fluorite-type NiSi$_{2}$ was studied in DFT (r2SCAN), where its frequency of the lowest Γ-point optical mode (negative values denote imaginary frequencies) equals 318.1 cm^-1.
Within DFT (PBEsol), monoclinic ordered In$_{0.5}$Ga$_{0.5}$S (P2$_{1}$/m) is found to have a frequency of the lowest Γ-point optical mode (negative values denote imaginary frequencies) of 36.21 cm^-1.